Q: What does DFT-PBEsol give for the (11-20) surface of Pb3SSeTe (P3m1) (10.9 Å film)?
A: The mean distance to the nearest neighbour is 2.809 Å, the distance between the film's outermost nuclei is 9.018 Å and the shortest distance between two atoms is 2.625 Å.